Relaxed structures from a DFT study of these cases:
- dicobalt hexacarbonyl tert-butylacetylene adsorbed on a full inhibitor layer of aniline (bound by aniline → C6H6N* + ½ H2; 1.9 per nm²) on bare Ru(0001)
- the reaction CCTBA → Co2(CO)5(C6H10)* + CO* (CCTBA = dicobalt hexacarbonyl tert-butylacetylene) at a full inhibitor layer of aniline (bound by aniline → C6H6N* + ½ H2; 1.9 per nm²) on bare Ru(0001)
- the reaction CCTBA → C12H9Co2O6* + H* (by C-H scission; CCTBA = dicobalt hexacarbonyl tert-butylacetylene) at a full inhibitor layer of aniline (bound by aniline → C6H6N* + ½ H2; 1.9 per nm²) on bare Ru(0001)
- the reaction [C6H6N]* + CCTBA → [C6H6N]Co2(CO)5(C6H10)* + CO (CCTBA = dicobalt hexacarbonyl tert-butylacetylene) at a full inhibitor layer of aniline (bound by aniline → C6H6N* + ½ H2; 1.9 per nm²) on bare Ru(0001)
- dicobalt hexacarbonyl tert-butylacetylene adsorbed on a full inhibitor layer of aniline (bound by aniline → C6H6N* + ½ H2; 1.9 per nm²), less one molecule per cell, on bare Ru(0001)
- the reaction CCTBA → C12H9Co2O6* + H* (by C-H scission; CCTBA = dicobalt hexacarbonyl tert-butylacetylene) at a full inhibitor layer of aniline (bound by aniline → C6H6N* + ½ H2; 1.9 per nm²), less one molecule per cell, on bare Ru(0001)

They can include metastable forms and reference structures, such as a clean host or a free molecule. Learned potentials proposed many of the starting structures, and made any amorphous part.

A slab (C30Co2H28N3O6Ru100), relaxed in r2SCAN+rVV10 with the first 50 atoms held:
169
Lattice="13.485 0 0 -6.7425 11.6784 0 0 0 27.5" pbc="T T F"
Ru 0 1.557 6
Ru 2.697 1.557 6
Ru 5.394 1.557 6
Ru 8.091 1.557 6
Ru 10.788 1.557 6
Ru -1.349 3.893 6
Ru 1.348 3.893 6
Ru 4.045 3.893 6
Ru 6.742 3.893 6
Ru 9.439 3.893 6
Ru -2.697 6.229 6
Ru 0 6.229 6
Ru 2.697 6.229 6
Ru 5.394 6.229 6
Ru 8.091 6.229 6
Ru -4.046 8.564 6
Ru -1.349 8.564 6
Ru 1.348 8.564 6
Ru 4.045 8.564 6
Ru 6.742 8.564 6
Ru -5.394 10.9 6
Ru -2.697 10.9 6
Ru 0 10.9 6
Ru 2.697 10.9 6
Ru 5.394 10.9 6
Ru 1.348 0.779 8.126
Ru 4.045 0.779 8.126
Ru 6.742 0.779 8.126
Ru 9.439 0.779 8.126
Ru 12.136 0.779 8.126
Ru 0 3.114 8.126
Ru 2.697 3.114 8.126
Ru 5.394 3.114 8.126
Ru 8.091 3.114 8.126
Ru 10.788 3.114 8.126
Ru -1.349 5.45 8.126
Ru 1.348 5.45 8.126
Ru 4.045 5.45 8.126
Ru 6.742 5.45 8.126
Ru 9.439 5.45 8.126
Ru -2.697 7.786 8.126
Ru 0 7.786 8.126
Ru 2.697 7.786 8.126
Ru 5.394 7.786 8.126
Ru 8.091 7.786 8.126
Ru -4.046 10.121 8.126
Ru -1.349 10.121 8.126
Ru 1.348 10.121 8.126
Ru 4.045 10.121 8.126
Ru 6.742 10.121 8.126
Ru 2.689 1.562 10.239
Ru 8.097 1.553 10.249
Ru -1.35 3.893 10.226
Ru 1.346 3.902 10.249
Ru 6.743 3.881 10.247
Ru 9.437 3.899 10.247
Ru 5.396 6.227 10.223
Ru -1.345 8.555 10.242
Ru 4.038 8.566 10.244
Ru 6.747 8.564 10.248
Ru -2.694 10.901 10.225
Ru 5.399 1.547 10.262
Ru -0.005 1.553 10.254
Ru 10.797 1.555 10.256
Ru 4.052 3.893 10.251
Ru -2.706 6.23 10.262
Ru 0.005 6.217 10.27
Ru 2.697 6.231 10.263
Ru 8.083 6.232 10.275
Ru -4.043 8.564 10.264
Ru 1.349 8.565 10.259
Ru -5.389 10.903 10.256
Ru -0.002 10.907 10.265
Ru 2.7 10.91 10.26
Ru 5.398 10.9 10.259
Ru 12.15 0.723 12.314
Ru 1.347 0.774 12.294
Ru 4.026 0.832 12.32
Ru 9.448 0.753 12.294
Ru 0.036 3.079 12.325
Ru 2.703 3.122 12.269
Ru 5.411 3.113 12.292
Ru 8.113 3.088 12.273
Ru 10.773 3.104 12.334
Ru 4.051 5.438 12.319
Ru 6.776 5.397 12.34
Ru -1.36 5.487 12.332
Ru 9.445 5.452 12.295
Ru -2.679 7.78 12.293
Ru 0.033 7.805 12.283
Ru 2.665 7.838 12.304
Ru 5.391 7.819 12.301
Ru -4.047 10.128 12.32
Ru -1.317 10.088 12.335
Ru 1.399 10.104 12.297
Ru 4.036 10.159 12.3
Ru 6.721 10.155 12.287
Ru 6.777 0.8 12.363
Ru 1.363 5.468 12.364
Ru 8.108 7.791 12.352
C 2.919 0.058 14.412
C 5.412 0.054 14.435
C -1.119 2.494 14.399
C 5.574 4.799 14.437
C 4.306 6.904 14.4
C 6.796 6.97 14.435
C 5.526 7.668 14.424
C -2.623 9.599 14.446
C 4.158 0.783 14.452
N 6.571 0.773 14.492
C 11.071 3.116 14.473
C 0.089 3.264 14.456
C -2.477 4.543 14.465
C 0.012 4.714 14.451
C -1.289 5.352 14.489
N 1.178 5.416 14.503
C 4.308 5.474 14.471
C 6.807 5.524 14.49
N 7.942 7.706 14.483
C -3.866 10.306 14.477
C -1.359 10.281 14.477
H 2.007 0.592 14.69
H 12.424 1.436 14.663
H 5.609 3.742 14.713
H 0.981 6.389 14.744
H 3.383 7.417 14.673
H -2.638 8.544 14.728
H 7.346 0.171 14.772
H 10.07 5.007 14.769
H 8.717 7.106 14.767
H 5.526 8.675 14.828
H 4.18 1.782 14.876
H 10.246 2.548 14.883
H 0.992 2.831 14.875
H 3.423 4.977 14.851
H 7.686 5.035 14.891
H -1.342 6.35 14.914
H -4.748 9.8 14.851
H -0.491 9.774 14.886
H 2.907 11.499 15.23
H 1.788 8.816 15.698
O 6.457 10.912 16.172
C 2.876 11.495 16.317
O 8.279 3.302 16.417
H 4.255 8.62 16.583
C 1.469 8.669 16.736
C 5.567 11.312 16.772
C 8.388 2.288 16.933
H 1.336 7.598 16.915
H 0.499 9.153 16.869
C 2.754 10.671 17.367
C 6.9 0.105 17.541
O -0.93 11.428 17.511
C 11.356 2.014 17.602
O 11.604 3.13 17.613
C 3.823 8.462 17.57
Co 10.956 0.282 17.673
Co 8.546 0.682 17.697
H 3.643 7.392 17.697
C 2.505 9.233 17.722
H 4.551 8.782 18.318
C 1.989 9.085 19.153
H 1.029 9.588 19.279
C 4.619 11.479 19.343
H 1.855 8.028 19.391
C 8.548 0.903 19.455
H 2.694 9.506 19.872
O 4.914 11.135 20.392
O 8.567 1.035 20.59

A slab (C30Co2H28N3O6Ru100), relaxed in r2SCAN+rVV10 with the first 50 atoms held:
169
Lattice="13.485 0 0 -6.7425 11.6784 0 0 0 27.5" pbc="T T F"
Ru 0 1.557 6
Ru 2.697 1.557 6
Ru 5.394 1.557 6
Ru 8.091 1.557 6
Ru 10.788 1.557 6
Ru -1.349 3.893 6
Ru 1.348 3.893 6
Ru 4.045 3.893 6
Ru 6.742 3.893 6
Ru 9.439 3.893 6
Ru -2.697 6.229 6
Ru 0 6.229 6
Ru 2.697 6.229 6
Ru 5.394 6.229 6
Ru 8.091 6.229 6
Ru -4.046 8.564 6
Ru -1.349 8.564 6
Ru 1.348 8.564 6
Ru 4.045 8.564 6
Ru 6.742 8.564 6
Ru -5.394 10.9 6
Ru -2.697 10.9 6
Ru 0 10.9 6
Ru 2.697 10.9 6
Ru 5.394 10.9 6
Ru 1.348 0.779 8.126
Ru 4.045 0.779 8.126
Ru 6.742 0.779 8.126
Ru 9.439 0.779 8.126
Ru 12.136 0.779 8.126
Ru 0 3.114 8.126
Ru 2.697 3.114 8.126
Ru 5.394 3.114 8.126
Ru 8.091 3.114 8.126
Ru 10.788 3.114 8.126
Ru -1.349 5.45 8.126
Ru 1.348 5.45 8.126
Ru 4.045 5.45 8.126
Ru 6.742 5.45 8.126
Ru 9.439 5.45 8.126
Ru -2.697 7.786 8.126
Ru 0 7.786 8.126
Ru 2.697 7.786 8.126
Ru 5.394 7.786 8.126
Ru 8.091 7.786 8.126
Ru -4.046 10.121 8.126
Ru -1.349 10.121 8.126
Ru 1.348 10.121 8.126
Ru 4.045 10.121 8.126
Ru 6.742 10.121 8.126
Ru 2.678 1.571 10.21
Ru 5.397 1.558 10.221
Ru 8.087 1.559 10.232
Ru -1.34 3.899 10.242
Ru 1.345 3.896 10.236
Ru 4.065 3.882 10.228
Ru -4.051 8.572 10.246
Ru -1.349 8.562 10.233
Ru 1.352 8.572 10.226
Ru 6.753 8.574 10.223
Ru -5.394 10.891 10.225
Ru -2.7 10.878 10.228
Ru 0.01 10.893 10.237
Ru 2.708 10.889 10.219
Ru 5.413 10.903 10.245
Ru -0.02 1.55 10.257
Ru 10.799 1.561 10.266
Ru 6.738 3.884 10.274
Ru 9.465 3.901 10.266
Ru -2.695 6.22 10.259
Ru 0.011 6.23 10.261
Ru 2.703 6.236 10.255
Ru 5.394 6.221 10.252
Ru 8.097 6.224 10.257
Ru 4.048 8.568 10.266
Ru 3.997 0.788 12.249
Ru -2.659 7.821 12.242
Ru 1.355 0.752 12.259
Ru 6.739 0.812 12.264
Ru 9.439 0.789 12.345
Ru 0.06 3.062 12.323
Ru 2.71 3.11 12.254
Ru 8.113 3.12 12.301
Ru 10.849 3.152 12.344
Ru 1.4 5.428 12.3
Ru 4.051 5.414 12.301
Ru 6.746 5.402 12.33
Ru 9.425 5.529 12.327
Ru 5.373 7.733 12.343
Ru -0.006 7.808 12.297
Ru 12.128 0.727 12.395
Ru 5.416 3.029 12.376
Ru -1.334 5.494 12.381
Ru 8.126 7.729 12.36
Ru -4.075 10.126 12.355
Ru -1.381 10.129 12.368
Ru 3.989 10.137 12.382
Ru 6.711 10.126 12.39
Ru 1.374 10.152 12.361
Ru 2.759 7.791 12.463
H 6.755 8.51 13.32
C 4.145 7.016 13.812
C 1.355 8.697 13.839
C 5.339 10.764 13.79
N 5.916 1.659 14.019
H 6.293 6.071 14.048
C 9.061 1.572 14.075
N 8.882 6.742 14.092
C 4.977 0.629 14.259
C 3.594 0.942 14.372
C 0.407 4.698 14.423
N 1.651 5.229 14.39
O 0.345 8.175 14.39
C -1.329 10.919 14.44
C -4.11 11.545 14.383
O 8.428 2.514 14.525
C -0.981 2.65 14.462
C 0.301 3.257 14.454
C 11.302 3.433 14.474
C -2.049 4.857 14.523
C -0.799 5.496 14.534
H -3.819 7.22 14.535
C -2.294 9.885 14.538
C -3.712 10.179 14.508
H 1.607 0.121 14.638
Co 2.869 9.517 14.593
Co 10.202 0.185 14.715
H 3.299 1.946 14.666
C 6.943 5.446 14.724
H 1.673 6.182 14.747
H 12.44 1.616 14.773
H 6.593 1.854 14.756
H 1.161 2.718 14.839
H -0.346 10.751 14.847
H -2.914 5.399 14.855
H -0.694 6.507 14.895
O 4.176 6.605 14.936
H -1.962 8.936 14.947
H 10.444 3.054 14.997
C 8.196 5.991 15.049
H -4.403 9.479 14.963
C 4.789 10.422 15.018
H 7.152 9.017 15.302
H 5.29 4.251 15.364
C 2.06 10.917 15.487
H 0.221 0 15.643
C 6.282 4.604 15.618
H 5.828 8.013 15.897
C 2.617 8.515 16.006
C 6.443 8.886 16.12
C 10.407 1.06 16.187
O 1.167 11.153 16.218
C 8.742 5.714 16.31
C 5.578 10.14 16.307
H 9.68 6.171 16.608
C 6.501 11.345 16.569
C 6.869 4.271 16.827
O 2.237 7.846 16.855
H 12.7 0.508 16.999
H 6.998 8.687 17.041
O 10.4 1.648 17.175
C 8.089 4.849 17.176
H -6.195 11.063 17.271
H 6.366 3.604 17.516
H 4.336 8.918 17.618
C 4.722 9.932 17.558
H 3.886 10.631 17.617
H 8.536 4.629 18.138
H 5.346 10.088 18.441

A slab (C30Co2H28N3O6Ru100), relaxed in r2SCAN+rVV10 with the first 50 atoms held:
169
Lattice="13.485 0 0 -6.7425 11.6784 0 0 0 27.5" pbc="T T F"
Ru 0 1.557 6
Ru 2.697 1.557 6
Ru 5.394 1.557 6
Ru 8.091 1.557 6
Ru 10.788 1.557 6
Ru -1.349 3.893 6
Ru 1.348 3.893 6
Ru 4.045 3.893 6
Ru 6.742 3.893 6
Ru 9.439 3.893 6
Ru -2.697 6.229 6
Ru 0 6.229 6
Ru 2.697 6.229 6
Ru 5.394 6.229 6
Ru 8.091 6.229 6
Ru -4.046 8.564 6
Ru -1.349 8.564 6
Ru 1.348 8.564 6
Ru 4.045 8.564 6
Ru 6.742 8.564 6
Ru -5.394 10.9 6
Ru -2.697 10.9 6
Ru 0 10.9 6
Ru 2.697 10.9 6
Ru 5.394 10.9 6
Ru 1.348 0.779 8.126
Ru 4.045 0.779 8.126
Ru 6.742 0.779 8.126
Ru 9.439 0.779 8.126
Ru 12.136 0.779 8.126
Ru 0 3.114 8.126
Ru 2.697 3.114 8.126
Ru 5.394 3.114 8.126
Ru 8.091 3.114 8.126
Ru 10.788 3.114 8.126
Ru -1.349 5.45 8.126
Ru 1.348 5.45 8.126
Ru 4.045 5.45 8.126
Ru 6.742 5.45 8.126
Ru 9.439 5.45 8.126
Ru -2.697 7.786 8.126
Ru 0 7.786 8.126
Ru 2.697 7.786 8.126
Ru 5.394 7.786 8.126
Ru 8.091 7.786 8.126
Ru -4.046 10.121 8.126
Ru -1.349 10.121 8.126
Ru 1.348 10.121 8.126
Ru 4.045 10.121 8.126
Ru 6.742 10.121 8.126
Ru -0.01 1.548 10.233
Ru 8.092 1.536 10.247
Ru 10.79 1.547 10.244
Ru 2.68 1.585 10.191
Ru 5.431 1.558 10.224
Ru -1.348 3.888 10.21
Ru 9.445 3.899 10.247
Ru -2.697 6.22 10.244
Ru 5.396 6.226 10.24
Ru 1.367 8.545 10.238
Ru -4.044 8.563 10.247
Ru -1.335 8.58 10.241
Ru -5.407 10.894 10.213
Ru -2.678 10.855 10.219
Ru 2.714 10.909 10.209
Ru 1.341 3.904 10.251
Ru 4.061 3.912 10.27
Ru 6.729 3.88 10.273
Ru 0.012 6.226 10.271
Ru 2.709 6.234 10.267
Ru 8.089 6.224 10.253
Ru 4.047 8.567 10.256
Ru 6.737 8.561 10.25
Ru -0.015 10.898 10.273
Ru 5.386 10.893 10.272
Ru 4.018 0.774 12.153
Ru 1.363 0.789 12.273
Ru 12.131 0.786 12.343
Ru 0.016 3.087 12.298
Ru 2.691 3.12 12.276
Ru 8.122 3.145 12.304
Ru 10.8 3.104 12.314
Ru 1.369 5.446 12.344
Ru 4.089 5.447 12.348
Ru 6.791 5.397 12.343
Ru 9.462 5.447 12.267
Ru -1.347 5.457 12.312
Ru -2.709 7.775 12.279
Ru 5.405 7.78 12.331
Ru 8.132 7.782 12.317
Ru -4.077 10.111 12.311
Ru 1.327 10.112 12.284
Ru 6.768 10.119 12.33
Ru 9.448 0.769 12.351
Ru 5.373 3.052 12.35
Ru 0.037 7.814 12.375
Ru 2.667 7.872 12.378
Ru 3.989 10.143 12.401
Ru 6.687 0.787 12.505
Ru -1.334 10.183 12.58
C 8.175 1.524 13.705
C 5.367 10.875 13.695
C -1.25 8.542 13.807
N 5.426 1.666 14.034
C 4.248 0.874 14.229
C 2.945 1.477 14.213
O -2.244 7.954 14.347
C 2.063 8.316 14.332
C 1.735 0.691 14.383
C -1.279 2.537 14.441
H 2.906 2.565 14.415
C -0.023 3.221 14.427
C -2.464 4.68 14.434
C 0.005 4.651 14.405
C 7.09 6.929 14.43
N 8.223 7.67 14.431
C -4.875 10.94 14.419
C -2.391 11.107 14.439
O 8.083 2.466 14.521
C 10.973 3.255 14.475
C 5.813 4.799 14.511
N 1.216 5.267 14.46
C -1.228 5.385 14.466
C 4.557 5.491 14.507
C 7.056 5.488 14.508
C 4.625 6.916 14.508
C 5.837 7.641 14.453
C -3.616 10.334 14.475
Co 2.11 11.082 14.485
Co 0.296 9.414 14.601
H 10.122 5.228 14.719
H 9.045 7.118 14.674
H 12.195 1.502 14.767
H 5.832 3.765 14.815
H 7.939 4.956 14.845
H 1.033 6.221 14.761
H 1.992 7.341 14.805
H 5.868 8.652 14.84
H -5.723 10.356 14.757
H 0.897 1.083 14.938
H 5.992 1.806 14.872
H 0.844 2.784 14.892
H 10.086 2.787 14.871
H 3.677 5.016 14.934
H -1.209 6.383 14.87
H 3.774 7.458 14.855
H -3.572 9.34 14.884
O 5.588 10.879 14.886
H -1.659 10.807 15.165
C 2.242 9.328 15.284
C 0.528 11.187 15.38
C 9.819 0.286 15.618
C -0.497 8.884 16.066
O 6.711 0.201 16.15
O 10.375 0.924 16.395
H 4.683 8.507 16.469
H 2.859 6.852 16.661
C 2.575 9.034 16.779
H 4.429 10.211 16.821
H 1.184 7.329 16.967
O -1.123 8.554 16.97
C 4.082 9.207 17.041
C 2.226 7.583 17.167
H 2.108 11.012 17.616
H 0.79 9.862 17.783
C 1.871 9.965 17.78
H 4.267 9.005 18.099
H 2.391 7.462 18.239
H 2.222 9.709 18.781

A slab (C30Co2H28N3O6Ru100), relaxed in r2SCAN+rVV10 with the first 50 atoms held:
169
Lattice="13.485 0 0 -6.7425 11.6784 0 0 0 27.5" pbc="T T F"
Ru 0 1.557 6
Ru 2.697 1.557 6
Ru 5.394 1.557 6
Ru 8.091 1.557 6
Ru 10.788 1.557 6
Ru -1.349 3.893 6
Ru 1.348 3.893 6
Ru 4.045 3.893 6
Ru 6.742 3.893 6
Ru 9.439 3.893 6
Ru -2.697 6.229 6
Ru 0 6.229 6
Ru 2.697 6.229 6
Ru 5.394 6.229 6
Ru 8.091 6.229 6
Ru -4.046 8.564 6
Ru -1.349 8.564 6
Ru 1.348 8.564 6
Ru 4.045 8.564 6
Ru 6.742 8.564 6
Ru -5.394 10.9 6
Ru -2.697 10.9 6
Ru 0 10.9 6
Ru 2.697 10.9 6
Ru 5.394 10.9 6
Ru 1.348 0.779 8.126
Ru 4.045 0.779 8.126
Ru 6.742 0.779 8.126
Ru 9.439 0.779 8.126
Ru 12.136 0.779 8.126
Ru 0 3.114 8.126
Ru 2.697 3.114 8.126
Ru 5.394 3.114 8.126
Ru 8.091 3.114 8.126
Ru 10.788 3.114 8.126
Ru -1.349 5.45 8.126
Ru 1.348 5.45 8.126
Ru 4.045 5.45 8.126
Ru 6.742 5.45 8.126
Ru 9.439 5.45 8.126
Ru -2.697 7.786 8.126
Ru 0 7.786 8.126
Ru 2.697 7.786 8.126
Ru 5.394 7.786 8.126
Ru 8.091 7.786 8.126
Ru -4.046 10.121 8.126
Ru -1.349 10.121 8.126
Ru 1.348 10.121 8.126
Ru 4.045 10.121 8.126
Ru 6.742 10.121 8.126
Ru 8.1 1.549 10.239
Ru 2.693 1.555 10.238
Ru -1.348 3.888 10.23
Ru 1.353 3.899 10.248
Ru 6.734 3.888 10.239
Ru 9.449 3.894 10.225
Ru 5.399 6.225 10.226
Ru -1.35 8.549 10.231
Ru 1.353 8.554 10.243
Ru 6.751 8.561 10.238
Ru -2.704 10.911 10.23
Ru 0.007 10.912 10.238
Ru 0.004 1.551 10.266
Ru 5.4 1.555 10.264
Ru 10.772 1.55 10.269
Ru 4.053 3.882 10.255
Ru -2.709 6.226 10.265
Ru 0.003 6.208 10.262
Ru 2.701 6.226 10.263
Ru 8.082 6.221 10.274
Ru -4.047 8.565 10.256
Ru 4.045 8.563 10.251
Ru -5.383 10.903 10.251
Ru 2.704 10.923 10.255
Ru 5.399 10.904 10.258
Ru 6.774 0.722 12.326
Ru 1.364 0.774 12.284
Ru 12.191 0.754 12.292
Ru 0.037 3.092 12.339
Ru 2.717 3.116 12.271
Ru 5.387 3.112 12.294
Ru 10.801 3.119 12.317
Ru 4.058 5.436 12.325
Ru 6.755 5.427 12.339
Ru -1.369 5.493 12.339
Ru 9.445 5.455 12.294
Ru -2.699 7.781 12.276
Ru 0.028 7.805 12.261
Ru 2.678 7.807 12.289
Ru 5.391 7.825 12.302
Ru 8.104 7.796 12.343
Ru -1.342 10.076 12.268
Ru 1.348 10.056 12.254
Ru 4.062 10.132 12.296
Ru 6.755 10.156 12.275
Ru 4.03 0.825 12.409
Ru 8.097 3.106 12.38
Ru 1.37 5.48 12.354
Ru -4.033 10.118 12.357
Ru 9.446 0.728 12.563
C 7.944 2.803 14.168
C 3.063 11.392 14.224
H 0.522 10.799 14.277
N 6.824 0.043 14.368
C -1.064 2.635 14.415
C 11.127 3.265 14.448
C -2.416 4.695 14.434
C 4.282 7.13 14.394
C 6.764 7.1 14.436
C 5.525 7.845 14.436
C -1.623 10.003 14.426
O 3.872 10.482 14.439
C -1.265 11.396 14.425
C 3.085 0.334 14.509
C 4.458 0.734 14.531
C 0.141 3.399 14.466
C 0.063 4.849 14.455
C 5.468 4.98 14.49
C -1.233 5.496 14.494
N 1.227 5.542 14.493
C 4.236 5.696 14.485
C 6.728 5.653 14.497
N 7.941 7.785 14.474
C -3.021 9.63 14.453
C -4.039 10.614 14.518
H 12.48 1.583 14.695
H 10.12 5.156 14.714
H 1.051 6.52 14.73
H 3.38 7.691 14.662
H 5.453 3.934 14.79
H 8.681 7.144 14.761
H -3.27 8.626 14.782
H 5.548 8.859 14.818
H -0.897 9.313 14.848
H 2.347 1.05 14.859
H 4.748 1.695 14.941
H 10.313 2.727 14.91
H 1.046 2.975 14.888
H 3.329 5.234 14.857
H 7.586 5.156 14.934
H -1.282 6.506 14.892
H -5.012 10.331 14.899
Co 8.596 0.547 15.342
O 7.812 2.635 15.333
H 11.091 1.166 16.041
O 1.589 9.535 16.123
C 1.621 10.695 16.314
C 10.096 0.961 16.428
O -1.673 11.298 17.508
H -1.082 1.881 17.607
C -0.555 11.531 17.588
C 9.826 0.9 17.716
Co 7.903 0.238 17.763
C 7.644 1.965 18.085
H 11.294 3.161 18.118
O 7.498 3.086 18.262
C 11.792 2.243 18.436
H 5.327 11.203 18.373
C 10.764 1.188 18.878
C 1.49 10.802 19.088
C 4.77 11.572 19.237
H -1.024 2.479 19.267
H 4.09 10.786 19.563
H 9.561 2.678 19.918
O 1.636 10.051 19.94
H 12.218 0.086 20.05
C 10.043 1.72 20.119
H 9.284 1.025 20.479
H 10.767 1.871 20.922

A slab (C29Co2H28N3O5Ru100), relaxed in r2SCAN+rVV10 with the first 50 atoms held:
167
Lattice="13.485 0 0 -6.7425 11.6784 0 0 0 27.5" pbc="T T F"
Ru 0 1.557 6
Ru 2.697 1.557 6
Ru 5.394 1.557 6
Ru 8.091 1.557 6
Ru 10.788 1.557 6
Ru -1.349 3.893 6
Ru 1.348 3.893 6
Ru 4.045 3.893 6
Ru 6.742 3.893 6
Ru 9.439 3.893 6
Ru -2.697 6.229 6
Ru 0 6.229 6
Ru 2.697 6.229 6
Ru 5.394 6.229 6
Ru 8.091 6.229 6
Ru -4.046 8.564 6
Ru -1.349 8.564 6
Ru 1.348 8.564 6
Ru 4.045 8.564 6
Ru 6.742 8.564 6
Ru -5.394 10.9 6
Ru -2.697 10.9 6
Ru 0 10.9 6
Ru 2.697 10.9 6
Ru 5.394 10.9 6
Ru 1.348 0.779 8.126
Ru 4.045 0.779 8.126
Ru 6.742 0.779 8.126
Ru 9.439 0.779 8.126
Ru 12.136 0.779 8.126
Ru 0 3.114 8.126
Ru 2.697 3.114 8.126
Ru 5.394 3.114 8.126
Ru 8.091 3.114 8.126
Ru 10.788 3.114 8.126
Ru -1.349 5.45 8.126
Ru 1.348 5.45 8.126
Ru 4.045 5.45 8.126
Ru 6.742 5.45 8.126
Ru 9.439 5.45 8.126
Ru -2.697 7.786 8.126
Ru 0 7.786 8.126
Ru 2.697 7.786 8.126
Ru 5.394 7.786 8.126
Ru 8.091 7.786 8.126
Ru -4.046 10.121 8.126
Ru -1.349 10.121 8.126
Ru 1.348 10.121 8.126
Ru 4.045 10.121 8.126
Ru 6.742 10.121 8.126
Ru 2.694 1.556 10.241
Ru 8.108 1.569 10.238
Ru -1.352 3.892 10.228
Ru 1.35 3.899 10.248
Ru 4.055 3.888 10.247
Ru 9.433 3.886 10.245
Ru 5.399 6.222 10.225
Ru -1.348 8.55 10.231
Ru 1.353 8.557 10.246
Ru 6.752 8.559 10.242
Ru -2.702 10.913 10.23
Ru 0.013 10.914 10.235
Ru 2.702 10.916 10.249
Ru 10.781 1.541 10.267
Ru -0.001 1.551 10.267
Ru 5.391 1.551 10.263
Ru 6.746 3.877 10.262
Ru -2.704 6.231 10.259
Ru 0.004 6.209 10.26
Ru 2.701 6.227 10.263
Ru 8.083 6.23 10.275
Ru -4.045 8.564 10.257
Ru 4.047 8.565 10.256
Ru -5.385 10.904 10.253
Ru 5.397 10.9 10.263
Ru 1.36 0.777 12.29
Ru 6.782 0.778 12.319
Ru 12.19 0.75 12.295
Ru 0.034 3.103 12.325
Ru 2.711 3.12 12.272
Ru 5.42 3.104 12.301
Ru 8.106 3.09 12.295
Ru 10.78 3.116 12.319
Ru 4.06 5.433 12.323
Ru 6.774 5.406 12.339
Ru 9.445 5.443 12.294
Ru -1.371 5.503 12.347
Ru -2.694 7.793 12.276
Ru 0.034 7.809 12.265
Ru 2.673 7.809 12.293
Ru 5.398 7.817 12.304
Ru 8.108 7.794 12.347
Ru -1.335 10.078 12.271
Ru 1.355 10.055 12.256
Ru 4.06 10.13 12.314
Ru 6.755 10.155 12.278
Ru 4.026 0.832 12.4
Ru 1.372 5.474 12.354
Ru -4.033 10.119 12.358
Ru 9.435 0.757 12.551
C 3.091 11.437 14.203
N 6.778 0.151 14.343
H 0.497 10.912 14.251
C -1.189 2.674 14.396
C 11.037 3.365 14.436
C -2.435 4.799 14.422
C 6.794 7.039 14.437
C 4.307 7.06 14.402
C 5.548 7.779 14.437
C -1.615 10.061 14.421
C -1.302 11.47 14.41
C 3.031 0.331 14.491
C 4.394 0.775 14.524
C 0.057 3.379 14.453
C 0.048 4.832 14.452
C 5.504 4.914 14.463
C -1.215 5.539 14.499
N 1.242 5.474 14.495
C 4.266 5.626 14.478
C 6.764 5.59 14.49
N 7.962 7.739 14.478
C -3.004 9.646 14.452
C -4.051 10.601 14.514
O 3.905 10.551 14.478
H 12.307 1.619 14.671
H 10.126 5.306 14.709
H 1.104 6.454 14.747
H 3.406 7.615 14.677
H 2.269 1.027 14.831
H 5.498 3.864 14.752
H 8.713 7.107 14.759
H -3.222 8.637 14.788
H 5.569 8.788 14.833
H 4.648 1.746 14.936
H 0.928 2.908 14.896
H 10.182 2.868 14.878
H 7.62 5.075 14.914
H 3.366 5.156 14.855
H -1.214 6.552 14.891
H -0.875 9.402 14.868
H -5.015 10.293 14.899
Co 8.552 0.58 15.244
H 10.987 1.309 16.071
C 9.946 1.181 16.352
O 1.6 9.698 16.389
C 1.542 10.867 16.389
O 7.082 3.374 16.818
C 7.263 2.287 17.155
H -1.589 2.766 17.45
C 5.959 0.012 17.513
H 10.587 3.952 17.516
O -1.866 11.321 17.534
Co 7.616 0.616 17.574
C 9.483 1.451 17.561
C 11.146 3.218 18.101
C 10.202 2.16 18.698
H 11.754 0.64 18.804
H -1.815 3.742 18.904
H 8.662 3.635 19.143
C 1.198 11.556 19.14
C 11.044 1.132 19.471
C 9.243 2.867 19.658
H 10.426 0.365 19.935
H 8.545 2.171 20.124
O 1.347 11.047 20.155
H 11.604 1.636 20.264
H 9.814 3.353 20.451
